hydroxylated bixbyite Y2O3(111), with 3.1 bridging OH per nm², surface Y atom (bonded to 5 O, and to O of the adsorbate; 1.3 Å below the adsorbate-free surface's top heavy atom; one of 2 alike) beside the adsorbed product of the step O-H* + MoO2Cl2 → O-MoO2Cl* + HCl, coverage 0.52 per nm² by r²SCAN ΔSCF on r²SCAN+rVV10 geometries (remark: its lab check passed, but had no case like this; the product may have lower forms; less sure for a transition metal in a compound) => binding energy offset of the yttrium 3d5/2 photoemission peak from the substrate's own peak 0.19 eV, ΔBE_initial(Y 3d5/2) vs. substrate peak 0.14 eV, Y 3d5/2 final-state shift vs. the substrate line 0.05 eV